Calculated properties

tetragonal Ti2VCN2 in I4/mmm, neutral vanadium monovacancy (v_V), cell size N_atoms = 30; r2SCAN; average outward movement of the atoms coordinating the defect site: 0.043 angstrom; largest atomic shift in the host crystal: 0.148 angstrom
monoclinic ordered WSe0.5Te1.5 in Pm, 2D sheet, number of layers: 2; rVV10; cleaving energy: 0.42 J/m^2
ZnPS3, neutral P monovacancy (V_P) in a sheet, cell size N_atoms = 30; r2SCAN (remark: doubtful); conduction band minimum below the vacuum level: 4.76 eV
HgPtCl6 in C2/m, sheet, 1 layer; r2SCAN; conduction band minimum below the vacuum level: 5.38 eV